Q: What does r²SCAN give for orthorhombic LaLu5IrTe2 in Amm2 (remark: doubtful: the cell and its end members may not have kept one structure)?
A: The ΔE_mix vs. P-62m La6IrTe2 and P-62m Lu6IrTe2 is 63.04 meV per atom.